DFT results

According to GGA-PBEsol, AsPS2U2 (P4/nmm, #129) (2/2 SL) has a formation energy per atom of -1.16 eV atom⁻¹.